crystal	system	method	remark	thermodynamic transition level ε(+1/-1) relative to the valence band maximum of amorphous ZrO2 [eV]
interstitial hydrogen near the interface between amorphous ZrO2 and the underlying amorphous Al2O3	within amorphous ZrO2, 4.2 Å off interface 2, attached to 1 O in charge state q = +1, to 2 Zr in charge state q = -2	TASK	one site in one model; the same calculation in HSE06 missed its lab check	3.11